Calculated properties

| Compound | Case | Method | Remark | Result |
|---|---|---|---|---|
| gaseous RuO(HCOO)F3 | - | ωB97M-V//ωB97X-D3(BJ) | - | multiplicity of the most stable spin state 1 |
| gaseous W(OH)2Cl3 | - | ωB97M-V//ωB97X-D3(BJ) | - | multiplicity of the most stable spin state 2 |
| gaseous Co(Me-amd)(C2H5) | Me-amd: N,N'-dimethylacetamidinate | ωB97M-V//ωB97X-D3(BJ) | a ground state's spin is unsure | multiplicity of the most stable spin state 4 |
| gaseous V(N(CH3)2)3(SiH3) | - | ωB97M-V//ωB97X-D3(BJ) | - | multiplicity of the most stable spin state 2 |
| gaseous NiH2 | - | ωB97M-V//ωB97X-D3(BJ) | a ground state's spin is unsure | multiplicity of the most stable spin state 3 |
| gaseous Ni(CH3O)(dmap) | dmap: 1-dimethylamino-2-propoxide | ωB97M-V//ωB97X-D3(BJ) | - | multiplicity of the most stable spin state 3 |
| gaseous Re(SiH2Cl)Cl4 | - | ωB97M-V//ωB97X-D3(BJ) | - | multiplicity of the most stable spin state 3 |
| gaseous Mo(CH3N(CH3)NH)I3 | - | ωB97M-V//ωB97X-D3(BJ) | - | multiplicity of the most stable spin state 3 |
| gaseous Cu(NH3)⁻ | in loosely held pieces, anion of: amminecopper | ωB97M-V//ωB97X-D3(BJ) | - | ground state multiplicity M 1 |
| gaseous WH2(PH2)Cp | - | ωB97M-V//ωB97X-D3(BJ) | - | multiplicity of the most stable spin state 1 |
| gaseous Mo(NH2)4 | - | ωB97M-V//ωB97X-D3(BJ) | - | multiplicity of the most stable spin state 1 |
| gaseous MoO(C2H5)Cl2 | - | ωB97M-V//ωB97X-D3(BJ) | - | multiplicity of the most stable spin state 2 |
| gaseous WH2Cl3 | - | ωB97M-V//ωB97X-D3(BJ) | a structure keeps a stray imaginary mode | multiplicity of the most stable spin state 2 |
| gaseous MoCl(NCMe)2 | name: bis(acetonitrile)chloromolybdenum | ωB97M-V//ωB97X-D3(BJ) | - | ground state multiplicity M 2 |
| gaseous CrCp(CO)(NO)⁻ | anion of: carbonyl(cyclopentadienyl)(nitrosyl)chromium | ωB97M-V//ωB97X-D3(BJ) | spin-contaminated | ground state multiplicity M 2 |
| gaseous V(OH)(OEt)3⁻ | anion of: triethoxo(hydroxo)vanadium | ωB97M-V//ωB97X-D3(BJ) | - | ground state multiplicity M 3 |